DFT results

Crystal; Space group; System; Method; Result
4H-SiC; P63mc; Si on C's site next to vanadium (V, which isn't a vacancy) on Si's site, 4H polytype, charge +1, C3v symmetry; PBEsol at r2SCAN's lattice; interatomic distance d_Si–Si from the defect Si, averaged over 3 adjacent Si atoms 2.211 Å
zinc-blende Si₀.₅Ge₀.₅; -; native Si interstitial (Siᵢ), an ordered alloy, charge 0, C1 symmetry; RPBE at r2SCAN's lattice; average Si–Si bond length over 3 bonds to the defect Si in a 64-site supercell with one k-point 2.361 Å